Ag2ZnSiTe4 (I-42m) was studied in r²SCAN+rVV10, where its theoretical smallest direct gap equals 0.48 eV. Within r²SCAN+rVV10, LiAl5Sb5I (Pmn21) is found to have a theoretical density of 4.10 g/cm3, a decomposition energy ΔEd (compound minus competing phases) of 49 meV per atom and an E_coh per atom of 3.36 eV/atom. Within HSE06, Cs2KLuH6 (Fm-3m) is found to have a theoretical smallest direct gap of 4.08 eV and a theoretical band gap with SOC of 4.02 eV. Within r2SCAN, CuGeAsSe (R3m, rhombohedral) is found to have a formation energy E_f of the most favorable swap defect between two different elements of 0.83 eV. Rb2Si3O7 (P63/mmc) was studied in HSE06, where its theoretical smallest direct gap equals 6.56 eV. Ni6OsZn(331) (Fm-3m, cubic) was studied in r2SCAN, where its surface energy equals 2.47 J/m². Within r2SCAN, the (21-31) surface of Mg2Ni3Ga (R-3m) (no spin) is found to have a vacuum work function of 3.76 eV. Zr12Sn3TcO32 (Fmm2, orthorhombic) was studied in r2SCAN, where its enthalpy of formation equals -3.20 eV/atom.